Simulation summary

Compound, Space group, experimental value, Method, Remark, Result
HgCuCs2Cl6, "I4/mmm, #139", -, r²SCAN+rVV10, -, m_e* 3.60 mₑ
Y10In3Bi3, P-62m, -, DFT-r2SCAN, -, D(E_F) with spin-orbit interaction 0.41 per eV per atom
Sn2PtLa, "P21/m, #11", -, DFT-r2SCAN, "metallic, and in good metals electrons carry most of the heat", "ratio of bulk to shear moduli (K/G) 2.53; v_l 3.77 km/s; shear wave velocity 1.92 km/s; v_m 2.15 km/s; Debye temperature 218 K; κ_ph,min 0.49 W/(m K)"
KPt2Se3, R-3m, -, r²SCAN+rVV10, -, "ratio of bulk to shear moduli (K/G) 2.02; v_l 2.81 km/s; shear wave velocity 1.53 km/s; v_m 1.71 km/s; Debye temperature 174 K; κ_ph,min 0.38 W/(m K)"
MnCdKCl5, "C2/c, #15", -, DFT-HSE06, -, largest sphere-integrated Mn moment magnitude 4.34 Bohr magnetons
Ni2As, Cmc21, -, DFT-r2SCAN, -, average Bader volume per Ni atom 10.9 Å^3; average Bader volume per As atom 14.9 Å^3
SnNbHf2, "P4/mmm, #123", -, DFT-r2SCAN, -, product of resistivity and electron mean free path along the least favourable axis 15.5 ×10⁻¹⁶ Ω m²
C16H12N4O22Rb2U, "P-1, #2", -, r²SCAN+U, -, E_hull 136 meV per atom; volumetric mass density 2.55 g/cc
GdSbTe, P4/nmm, -, r²SCAN+rVV10, -, Sb–Sb nearest-neighbor distance 3.02 Å; minimum Gd–Te interatomic distance 3.16 Å
C8H14CaN4O8S2, "P-1, #2", -, r²SCAN+rVV10, -, DOS effective mass m_d* of the conduction band 5.2 mₑ; effective density of states for electrons at T = 300 K 3e+20 per cm³; ΔE to next CB 0.00 eV; hole mass 12 mₑ; density of states effective mass of holes 9.5 mₑ; effective density of states for holes at T = 300 K 7.3e+20 per cm³
ZnS, P3m1, ZnS (phase not stated): hole mass = 0.57 m_e (weighted average), DFT-r2SCAN, -, DOS effective mass m_d* of the conduction band 0.20 mₑ; effective density of states for electrons at T = 300 K 2.3e+18 per cm³; ΔE to next CB 0.01 eV; hole mass 1.3 mₑ; density of states effective mass of holes 1.9 mₑ; effective density of states for holes at T = 300 K 6.6e+19 per cm³
AuBi2O5, "P4/ncc, #130", -, DFT-r2SCAN, -, minimum Au–O interatomic distance 1.98 Å; minimum Bi–O interatomic distance 2.31 Å
SrAgScTe3, Cmcm, -, r²SCAN+rVV10, -, electron effective mass along [100] 0.36 mₑ; effective mass of electrons along the crystallographic b axis 1.5 mₑ; effective electron mass in the c direction 1.9 mₑ
RbCs2Ge2Br7, "C2/m, #12", -, r²SCAN+rVV10, -, m_e* 0.29 mₑ
MoCoIr2, Amm2, -, DFT-r2SCAN, -, electric field gradient V_zz at Co -2.19 ×10²¹ V/m²; asymmetry parameter of the electric field gradient at Co 0.46; Co quadrupolar coupling magnitude 22.3 MHz; Co NQR frequency ν_NQR (highest line) 4.67 MHz
Ni2Ca2Ge, "Fdd2, #43", -, DFT-r2SCAN, -, minimum Ni–Ge interatomic distance 2.35 Å; minimum Ca–Ni interatomic distance 2.87 Å